Simulation summary

C1 Ge2 Si2 Sn1 (space group Imm2), (100) in-plane biaxial strain of +2.4% by DFT (PBE) => distance from Sn to its farthest first-shell neighbor 2.318 angstrom, out-of-plane strain normal to (100) -0.933 %